Computed values

Calculations on ordered W₀.₅Mo₀.₅O₃ [P4mm, no. 99] (ε_biax = -1% in the (001) plane) with PBEsol yield an elastic strain energy of 3.920 meV per atom and an average in-plane stress (tensile positive) of -4.236 GPa.
With CHGNet 0.3.0 (machine-learned potential), we obtain for lanthanum cerium oxide (LaCeO₃) [P3m1, no. 156] (ε_biax = +0.8% in the (0001) plane) an elastic strain energy of 1.093 meV per atom and an average in-plane stress (tensile positive) of 1.299 GPa.
With vdW-DF-cx, we obtain for double perovskite YNaCs₂F₆ a bulk modulus of 32 GPa.
Calculations on a sheet of nickel chloride (NiCl₂) (in-plane strain: +2.4%, biaxial) with PET-OMat-S (machine-learned potential) yield an elastic strain energy of 8.017 meV per atom and an avg. in-plane σ2D (tension > 0) of 1.458 N/m.